DFT results

Within r2SCAN+rVV10//rev-vdW-DF2, the reaction HfCp2(NH)Cl* → HfCp2Cl* + NH* on Hf/N-terminated HfN(100) (remark: this method puts whole depositions too far uphill) is found to have a reaction energy with each species adsorbed separately of 0.90 eV.
Within r2SCAN, a Ga atom (bonded to 4 O at 1.82 to 1.91 Å) in non-crystalline Ga-Zn oxide of metal composition Ga:Zn = 2:1 (quenched structure 7, no defects) (remark: such values missed their lab check; a learned potential made the glass) is found to have a quadrupole interaction constant C_Q of the ⁷¹Ga nucleus of 19.9 MHz and an EFG tensor asymmetry of 0.06.